DFT results

WSi2 in I4/mmm, #139 (Si-rich by 0.2 at.%) was studied in PBEsol + transition-state theory with r2SCAN vibrations (remark: the same calculation in r2SCAN missed its lab check on diffusion in compounds; a lower path may exist; may not be converged with the cell's size), where its Arrhenius activation energy at 300 °C of the net-transport (not tracer) diffusivity of whole formula units (in the basal plane) equals 5.12 eV, its log10 of the net-transport (not tracer) diffusivity of whole formula units in cm²/s at 100 °C (in the basal plane) equals -71.9, its log10 of the net-transport (not tracer) diffusivity of whole formula units in cm²/s at 300 °C (in the basal plane) equals -47.8 and its log10 of the net-transport (not tracer) diffusivity of whole formula units in cm²/s at 400 °C (in the basal plane) equals -41.1.